Q: What does HSE06 on r2SCAN geometries give for AsGa in F-43m (in tension along [221], other stresses relaxed) (remark: the same calculation in r2SCAN missed its lab check)?
A: The ideal strength in tension, estimated at the strain where the r2SCAN stress peaks is 13.3 GPa.

Q: What does HSE06 on r2SCAN geometries give for ordered Cd-for-Al substitution (1 per 8 Al sites) in AlN in P63mc (wurtzite structure, neutral Al7CdN8 cell of symmetry P3m1, in tension along [0001], other stresses relaxed) (remark: not checked against measurements; earlier instabilities weren't tested)?
A: The ideal strength in tension, estimated at the strain where the r2SCAN stress peaks is 33.4 GPa.

Task: estimate the RPBE result for W in Im-3m (under a constant hydrostatic pressure of 8 GPa, in tension along [100], other stresses relaxed, stress and strain counted from the hydrostatic state) (remark: not checked against measurements).
Answer: tensile σ_ideal (first true-stress peak) 29.5 GPa and ε_eng at peak tensile stress 15 %

Task: estimate the HSE06 on r2SCAN geometries result for GaN in P63mc (wurtzite structure, under a constant hydrostatic pressure of 8 GPa, in tension along [0001], other stresses relaxed, stress and strain counted from the hydrostatic state) (remark: not checked against measurements).
Answer: ideal strength in tension, estimated at the strain where the r2SCAN stress peaks 45.0 GPa

Q: What does RPBE give for interstitial H at the Σ5 (310)[001] symmetric tilt grain boundary in bcc Mo (one H atom per 0.31 nm² of boundary, pulled along its normal at 0 K with the lateral lattice held, 52-site bicrystal 5.2 Å across at its narrowest with boundaries 13 Å apart) (remark: not checked against measurements; usually a few % past an instability)?
A: The ideal tensile strength (maximum normal stress) is 25.0 GPa.

Task: estimate the HSE06 on r2SCAN geometries result for C in Fd-3m (under a constant hydrostatic pressure of 4 GPa, in tension along [100], other stresses relaxed, stress and strain counted from the hydrostatic state) (remark: not checked against measurements; in r2SCAN an instability sets in before the peak).
Answer: ideal strength in tension, estimated at the strain where the r2SCAN stress peaks 236.4 GPa

Task: estimate the r²SCAN result for Ir in Fm-3m (under a constant hydrostatic pressure of 8 GPa, in tension along [111], other stresses relaxed, stress and strain counted from the hydrostatic state) (remark: not checked against measurements; in r2SCAN an instability sets in before the peak).
Answer: tensile σ_ideal (first true-stress peak) 56.8 GPa and ε_eng at peak tensile stress 17.5 %

Task: estimate the RPBE result for ordered Pb-for-Si substitution (1 per 16 Si sites) in Si in Fd-3m (neutral Si15Pb cell of symmetry F-43m, in tension along [111], other stresses relaxed) (remark: not checked against measurements; earlier instabilities weren't tested).
Answer: tensile σ_ideal (first true-stress peak) 14.8 GPa, ε_eng at peak tensile stress 15 % and relative change in theoretical tensile strength σ_th vs. the pure host -19.3 %

Q: What does GGA-PBEsol give for MoSi2 in I4/mmm (C11b structure, under a constant hydrostatic pressure of 8 GPa, in tension along [001], other stresses relaxed, stress and strain counted from the hydrostatic state) (remark: not checked against measurements; in r2SCAN an instability sets in before the peak)?
A: The tensile σ_ideal (first true-stress peak) is 42.7 GPa and the ε_eng at peak tensile stress is 20 %.

Task: estimate the r²SCAN result for Cu in Fm-3m (in tension along [221], other stresses relaxed) (remark: this method missed its lab check).
Answer: tensile σ_ideal (first true-stress peak) 6.83 GPa and normalised ideal strength σ_id/E 0.035